Computed values

[PBE+D3(BJ)] HfSnS2Se2 (No. 156), biaxial ε∥ = -3.6%, (0001) plane: strain normal to the (0001) plane = 1.922 %
[DFT (LDA)] PbSnS2 (No. 14): formation energy = -0.6 eV per atom
[PET-OMat-S (machine-learned potential)] CaMgRb2F6 (No. 225), uniaxially strained by -0.5% along [001]: volume = 16 Å³ per atom
[GFN1-xTB (tight binding)] CoNi3Si8 (No. 221), +4.5% [001]/[110] shear strain: energy relative to the unstrained cell = 3.118 meV/atom, shear stress = 1.615 GPa
[PET-OMAD-S+D3(BJ) (machine-learned potential)] InGaSeTe (R3m), +1.5% biaxial strain in the (0001) plane: volume = 28 Å³ per atom
[PBEsol+D3(BJ)] In2CS (P3m1), -1% biaxial strain in the (0001) plane: energy relative to the unstrained cell = 2.432 meV/atom, mean in-plane stress, positive in tension = -1.981 GPa
[DFT-PBEsol] ZrTaC2 (No. 123), +4.5% [001]/[110] shear strain: lowest optical phonon at the zone centre (negative if imaginary) = 187.9 cm⁻¹
[PET-MAD-S 1.6 (machine-learned potential)] CdZnSe2 (No. 166): volume = 21 Å³ per atom
[GFN1-xTB (tight binding)] SnSi11 (No. 146): lowest optical phonon at the zone centre (negative if imaginary) = 72.28 cm⁻¹
[mBJ] PbFCl-type BaFI, uniaxially strained by +0.8% along [100] (remark: doubtful): hole mass (harmonic mean over directions) = 1.221 m_e
[DFT-PBEsol] CdMgTe2 (No. 156): volume = 34 Å³ per atom
[DFT-PBE] Zr2Nb3C2N3 (No. 8) (remark: doubtful): density of states at the Fermi level = 0.338 states/eV per atom
[DFT-PBE] TaNbAsP (No. 44), uniaxially strained by +2% along [100]: longest distance from Ta to its first shell of neighbours = 2.626 Å, mean transverse strain = -0.611 %
[DFT (LDA)] Mn3AsC (No. 221) (remark: not the ground state): magnetic moment = 0.7 μB per atom
[rev-vdW-DF2] TiPtS4 (No. 10): volume = 19 Å³ per atom
[MACE-MPA-0 (machine-learned potential)] T′-Pr2CuO4, biaxial ε∥ = -1%, (001) plane: energy relative to the unstrained cell = 2.857 meV/atom, mean in-plane stress, positive in tension = -3.241 GPa
[DFT-PBEsol] Cu2Cd3P10 (R3m), +1% uniaxial strain along [1-100], other dimensions held (remark: doubtful): electron effective mass = 0.22 electron masses
[DFT-PBEsol] SnSi2Ge3 (No. 156), +3% biaxial (0001) strain at constant perpendicular cell length: mean distance to the nearest neighbour = 2.464 Å, shortest distance from Ge to its first shell of neighbours = 2.407 Å, longest distance from Ge to its first shell of neighbours = 2.671 Å
[TASK] K3TeF (Pm-3m): hole mass (harmonic mean over directions) = 0.995 m_e
[vdW-DF-C09] L12 TaIr3 (No. 221), biaxial ε∥ = +2.25%, (001) plane (remark: without LO-TO splitting): highest zone-center phonon = 175 cm⁻¹
[PBE+U] KScV2F10 (No. 51): magnetic moment = 0.0 μB per atom
[PET-OMat-S (machine-learned potential)] Cd2PCl (No. 160), biaxial ε∥ = +0.8%, (0001) plane: energy relative to the unstrained cell = 1.082 meV/atom, mean in-plane stress, positive in tension = 0.717 GPa
[DFT-PBEsol] MgI2, 2D slab (remark: without LO-TO splitting): highest zone-center phonon = 291 cm⁻¹
[PBE+U] Li4TiFe3O8 (No. 12): computed gap between filled and empty bands at the mesh's k-points, which can be wider than the band gap (0 if under 0.1 eV) = 0.96 eV
[DFT-PBE] hexagonal Laves phase NbFe2, +0.75% [0001]/[1-100] shear strain: magnetic moment = 0.7 μB per atom
[DFT-PBEsol] RbCsAu6S4 (No. 8): electron effective mass = 0.37 electron masses
[DFT-PBEsol] CoNi2Sn6 (I4/mmm), -2.4% biaxial strain in the (001) plane: density of states within about 0.2 eV of the Fermi level = 0.368 states/eV per atom, energy relative to the unstrained cell = 13.47 meV/atom, mean in-plane stress, positive in tension = -4.645 GPa
[DFT (r2SCAN)] CdZnSi2O6 (No. 146), biaxial ε∥ = +4.5%, (0001) plane: lattice constant a = 5.049 Å, lattice constant c = 14.14 Å, density = 5.266 g/cm³, mean distance to the nearest neighbour = 1.882 Å, shortest distance from Si to its first shell of neighbours = 1.796 Å, longest distance from Si to its first shell of neighbours = 1.910 Å
[SevenNet-0 (machine-learned potential)] FeCoGa2 (Pmc21): formation energy = -0.2 eV per atom
[DFT-PBEsol] BaSrW2O8 (No. 82) (remark: doubtful): electron effective mass = 1.92 electron masses
[PBE+D3(BJ)] Cd7ZnTe8 (No. 156): electron effective mass = 0.07 electron masses
[PBEsol+D3(BJ)] GaAlNP (R3m): shear modulus (Hill average) = 57.00 GPa, Young's modulus (Hill average) = 146.7 GPa, elastic constant C11 = 191.7 GPa, elastic constant C12 = 59.68 GPa, elastic constant C13 = 70.84 GPa, elastic constant C33 = 260.6 GPa